Calculated properties

one-shot HSE06 on r²SCAN+rVV10 orbitals and geometries predicts that an unsupported 6-cation-layer (010) slab cleaved from ferroelectric o-Hf0.5Zr0.5O2 (Pca21) (polar axis c, Hf and Zr in alternate planes, 2×1 cell, bare, doped with 2 Y for Hf and 1 O vacancy per 53 Å² cell, dopants in the outermost cation layer) (remark: not checked against measurements) has a solution energy E_sol with respect to C-type Y2O3 and monoclinic HfO2 of 0.014 eV per Y.
r²SCAN+rVV10 predicts that a freestanding (10-10)-oriented film of wurtzite AlN (P63mc, 6 cation layers thick) (3×2 lateral cell (92 Å²), no adsorbates, 1 substitutional Y at Al sites, dopants in the subsurface cation layer) (remark: not checked against measurements) has a solution energy (taking up rock-salt YN and giving off wurtzite AlN) of 1.789 eV per Y and a doping-induced shift of the dopant-side vacuum level relative to the far-side vacuum level of -0.25 eV.